First-principles data

Q: What does DFT-r2SCAN give for cubic Rb4KHg3F12 in Im-3m?
A: The theoretical band gap is 0.00 eV.

Q: What does DFT-r2SCAN give for tetragonal TaRu?
A: The reflectance (450 nm) is 57 %, the reflectance (550 nm) is 49 %, the reflectance (633 nm) is 49 % and the reflectance (650 nm) is 49 %.

Q: What does DFT-r2SCAN give for Ge2OF5 in C2/m?
A: The mean Bader basin volume (Ge) is 7.7 Å³, the mean Bader basin volume (O) is 11.7 Å³ and the mean Bader basin volume (F) is 12.8 Å³.

Q: What does r2SCAN+rVV10 give for monoclinic C16H12MnN8 in C2/c?
A: The mean Bader charge (Mn) is 1.58 e, the mean Bader charge (C) is 0.57 e, the mean Bader charge (N) is -1.44 e and the mean Bader charge (H) is 0.07 e.

Task: estimate the r2SCAN+rVV10 result for monoclinic C6H16N2O6 in P2_1.
Answer: electrons per atom (filled shells, C 2p) 2.5, band centre from the valence band top (filled shells, C 2p) -5.42 eV, electrons per atom (filled shells, H 1s) 0.6, band centre from the valence band top (filled shells, H 1s) -5.98 eV, electrons per atom (filled shells, O 2p) 4.8 and band centre from the valence band top (filled shells, O 2p) -3.16 eV

Q: What does r2SCAN+rVV10 give for triclinic C8H10Br3NO8Pb in P-1?
A: The mean Bader charge (N) is -1.27 e, the mean Bader charge (H) is 0.59 e, the mean Bader charge (Pb) is 1.49 e, the mean Bader charge (C) is 0.50 e, the mean Bader charge (O) is -1.25 e and the mean Bader charge (Br) is -0.06 e.

Task: estimate the DFT-r2SCAN result for tetragonal Sr2CuO2(CO3) in I4/m.
Answer: volume 12.7 Å³ per atom

Q: What does DFT-r2SCAN give for orthorhombic V3AlB4 in Pmmm?
A: The plasma frequency is 3.69 eV, the rms Fermi velocity is 3.31 ×10⁵ m/s, the resistivity times mean free path is 13.2 ×10⁻¹⁶ Ω m², the lowest plasma frequency is 2.52 eV, the highest plasma frequency is 4.32 eV and the resistivity times mean free path along best axis is 10.3 ×10⁻¹⁶ Ω m².

Task: estimate the DFT-r2SCAN result for hexagonal Sr7Au3 in P6_3mc.
Answer: absorption of a small sphere in water (400 to 700 nm) 61 μm²/μm³ and absorption of a small sphere in water (700 to 1350 nm) 6.3 μm²/μm³

Q: What does DFT-r2SCAN give for triclinic Ba8Bi6O21 in P-1?
A: The energy of formation is -2.06 eV per atom.

Q: What does DFT-r2SCAN give for PtAu3Zn8 in Fmmm?
A: The states at the Fermi level per eV per atom of its element (Pt 5d) is 0.17, the states at the Fermi level per eV per atom of its element (Au 5d) is 0.047 and the states at the Fermi level per eV per atom of its element (Zn 3d) is 0.007.

Q: What does DFT-r2SCAN give for MgAg2Ga in Fm-3m?
A: The mean Bader basin volume (Mg) is 5.9 Å³, the mean Bader basin volume (Ag) is 22.2 Å³ and the mean Bader basin volume (Ga) is 17.7 Å³.